DFT results

* low-density a-InGaZnO4 model with ρ = 5.53 g·cm⁻³, O atom (bonded to 1 In and 3 Zn at 1.92 to 2.13 Å), defect-free, melt-quenched sample 1: DFT (r2SCAN) (remark: such values missed their lab check; a learned potential made the glass) ¹⁷O quadrupole coupling constant (C_Q) -3.32 MHz, EFG asymmetry parameter η 0.72
* amorphous InGaZnO_x (In/Ga/Zn molar ratio 1/2/1), O atom (bonded to 1 In and 2 Ga; 3.13 Å from the defect) at interstitial H (charge -1; as H on metal; nearest metals Ga at 1.6 Å, Zn at 2.1 Å, Ga at 2.7 Å, Ga at 3.1 Å and Ga at 3.2 Å): HSE06 on r2SCAN geometries (remark: such values missed their lab check; a learned potential made the glass; usually not the lowest form at this charge; includes a lasting rearrangement of the glass) ¹⁷O quadrupole coupling constant (C_Q) 4.99 MHz